Simulation summary

* non-crystalline Ga-Zn oxide of metal composition Ga:Zn = 1:2, O atom (bonded to 1 Ga and 3 Zn; 2.88 Å from the defect) at an O vacancy holding one H (charge -1; as H on metal; the missing O was bonded to 1 Ga and 3 Zn; nearest metals Ga at 1.8 Å, Zn at 2.1 Å, Zn at 2.2 Å, Zn at 2.8 Å and Zn at 3.2 Å): r²SCAN (remark: such values missed their lab check; a learned potential made the glass; metals trap two of the electrons, and in HSE06 such forms are almost never as stable as charge +1) quadrupole coupling C_Q of ¹⁷O -2.44 MHz, field-gradient asymmetry η 0.82
* non-crystalline GeS₂, reaction S-S + NH3 → S-NH2 + H-S of one molecule with one S-S bond, at one 2.06 Å bond picked as typical, with the attacked S bonded to 2 S, and the leaving S to 1 S and 1 Ge at an angle of 96° to the bond, at the transition state: r2SCAN+rVV10 (remark: a learned potential made the glass) imaginary wavenumber with the rest of the glass held still 688 cm-1, distance from the attacked S to the leaving S 3.17 Å, distance from the attacked S to the molecule's N 1.73 Å, distance from the molecule's N to the transferred H 1.38 Å, distance from the leaving S to the transferred H 1.55 Å
* amorphous Ga2O3, Ga atom (bonded to 5 O; 2.48 Å from the defect) at interstitial H (charge -1; as a hydroxyl; nearest metals Ga at 2.5 Å, Ga at 2.6 Å, Ga at 2.9 Å, Ga at 3.2 Å and Ga at 3.2 Å): r²SCAN (remark: not checked against measurements; a learned potential made the glass; it may ionize in a larger cell; metals trap two of the electrons; without the cell's charged background, about 0.2 eV higher per unit of positive charge; with the core hole its sign may differ) initial-state Ga 1s binding-energy shift (relative to its element's mean in the defect-free film) -0.07 eV, initial-state Ga 1s binding-energy shift (relative to the same atom without the defect) -0.06 eV
* (101̄0) face of bare ruthenium, ordered monolayer of the phosphonic acid C12H27O3P (R-PO(OH)2 → RPO3H* + ½ H2, R = dodecyl): optB88-vdW on rev-vdW-DF2 geometries (remark: not checked against measurements; a small difference, which magnifies errors) reaction energy per added molecule (on going from 3.49 to 4.36 per nm², negative if favourable) -4.2 eV
* gas-phase silylation Ni(CH2CHCH2)Cp + Si2Cl6 → Ni(SiCl3)Cp + SiCl3CH2CHCH2: transition-state theory with Eckart tunneling on ωB97M-V//ωB97X-D3(BJ) (remark: not checked against measurements; needs a change of spin, so may be far slower; another path, which needs no crossing of spins, may set the rate; a far lower saddle may exist) log10 of the rate constant in cm³ molecule⁻¹ s⁻¹ (100 °C, triplet path, high-pressure limit) -26.5, log10 of the rate constant in cm³ molecule⁻¹ s⁻¹ (200 °C, triplet path, high-pressure limit) -24.0, log10 of the rate constant in cm³ molecule⁻¹ s⁻¹ (300 °C, triplet path, high-pressure limit) -22.4, log10 of the rate constant in cm³ molecule⁻¹ s⁻¹ (400 °C, triplet path, high-pressure limit) -21.3
* 2H-S₂W, Alᵢ: HSE (remark: a lower state may be missing; a charge may not be stable; this method missed its lab check) transition level above valence band (+3/+2) 0.00 eV
* non-crystalline In-Zn oxide of metal composition In:Zn = 2:1, O atom (neighbours Zn at 1.91 Å (which has 4 O), Zn at 1.94 Å (4 O), In at 2.13 Å (6 O)), quenched configuration 3, free of defects, after an energy-lowering rearrangement, broadening width 1 eV, measured ZnO peak used as the energy calibration standard: LAK with a full core hole on r2SCAN geometries (remark: not checked against measurements; a learned potential made the glass) peak cross-section of the O K-edge absorption (1st of 2 peaks) 0.98 Mb, peak cross-section of the O K-edge absorption (2nd of 2 peaks) 0.64 Mb
* a shorted capacitor of polar (Pca21) ZrO2 (001) between NiAl(110) electrodes, 8 cation planes thick, CsCl-type NiAl strained to fit the film, abrupt single-domain model, polarization counted from cubic fluorite: PBEsol on r2SCAN+rVV10 geometries (remark: the same calculation in HSE06 missed its lab check; the electrode is strained by up to 7.8%; an electrode reconstructed) electron barrier (interface that the polarization points toward) 0.99 eV
* F on O's site in amorphous In-Ga-Zn oxide (In:Ga:Zn = 2:3:1), at an O site originally bonded to Ga at 1.87 Å, In at 2.12 Å, In at 2.14 Å: r²SCAN (remark: a learned potential made the glass; not checked against measurements; one site in one model) Fermi level, counted upwards from the conduction band minimum, at which the ion takes two electrons and parts into a neutral O vacancy and a distant ion (charge +1) 0.47 eV
* interstitial O near the interface of SiO₂ on Si₀.₇₅Ge₀.₂₅(110) strained to Si, 1.8 Å deep in Si₀.₇₅Ge₀.₂₅ from interface 1, bonded to 2 Si in the 0 charge state and to 2 Si in the -2 state: r²SCAN (remark: one site in one model; one charge is only metastable; the same calculation in HSE06 missed its lab check) transition level above valence band of Si0.75Ge0.25 (0/-1) 2.20 eV, transition level above valence band of Si0.75Ge0.25 (0/-2) 1.62 eV, transition level above valence band of Si0.75Ge0.25 (-1/-2) 1.04 eV
* reaction SiCl* → Cl* + Si* on Ru/Si-terminated CsCl-type RuSi(110) precovered with 14.4 Si per nm², simulation cell of 0.97 nm² in the surface plane: rev-vdW-DF2 (remark: not checked against measurements; the surface itself rearranges; an adsorbed state may be short-lived) reaction energy (each species adsorbed separately) 0.03 eV
* (101)-oriented alpha-cristobalite SiO₂ with 4.9 Q3 Si-OH surface sites per nm², band of the Si-O stretch of OH bonded to Si (one mode per cell) at the reacting site after the step O-HfCl(OH)2* + H2O → O-Hf(OH)3* + HCl (earlier: HfCl4 binds at O-H and loses Cl as HCl, then H2O replaces the grafted group's Cl with OH, releasing HCl (twice)), lateral cell size 1.6 nm²: rev-vdW-DF2 (remark: the product may have lower forms) mean length of the stretching bonds 1.630 Å
* gas-phase protolysis RuCp2 + PH3 → Ru(PH2)Cp + CpH: ωB97X-D3(BJ) activation entropy at 298 K and 1 bar (from separated reactants, singlet path) -134.8 J/(mol K), zero-point contribution to the activation enthalpy (from separated reactants, singlet path) -1.5 kJ/mol
* MoBr₄* on Si-terminated Mo₃Si(110) precovered with 8.9 Si*/nm², simulation cell of 1.35 nm² in the surface plane: RPBE//rev-vdW-DF2 (remark: the same calculation in rev-vdW-DF2 missed its lab check on clean surfaces; an adsorbed state may be short-lived; it may split as it lands) change in adsorption energy from the clean surface (positive if weaker) 0.94 eV
* rock-salt MgO, Pd_Mg, M_tot = 2 μ_B at q = 0, M_tot = 1 μ_B at q = -1: r²SCAN (remark: from an extrapolated curve; such barriers missed their lab check, and real ones can be far lower) classical capture barrier from the configuration-coordinate curves (electron capture at charge 0) 0.10 eV
* cubic O₃Y₂, N_O-Hf_Y pair, charge +1, spin 1/2, on the Y site with 6 O at a mean 2.28 Å, about C1 symmetry, nucleus: Y with 5 O at 2.21 to 2.31 Å and 1 N at 2.50 Å, 2.5 Å from the atom with the most spin: DD-PBE0 on HSE06 geometries net spin on the atom (in its Voronoi cell) 0.031 electrons